According to HSE06 hybrid DFT, AlVO3 (space group R3c) (temperature: 600) has a relative weight of the four-phonon channel in the scattering of phonons that carry heat, from HSE06-based Boltzmann transport at 600 K of 5.8 % and a mean free path above which phonons carry half of the heat at 600 K (Boltzmann transport, HSE06) of 12.6 nm.

According to HSE06 hybrid DFT, LaCrO3 (space group Pnma) (temperature: 600) has a relative weight of the four-phonon channel in the scattering of phonons that carry heat, from HSE06-based Boltzmann transport at 600 K of 10.8 % and a mean free path above which phonons carry half of the heat at 600 K (Boltzmann transport, HSE06) of 29.9 nm.